Calculated properties

When TiBr₄ adsorbed on the clean Ir(111) surface (coverage 0.98 per nm², intact) is calculated with vdW-DF2, the shortest bond from adsorbate Ti to surface Ir is 2.38 Å.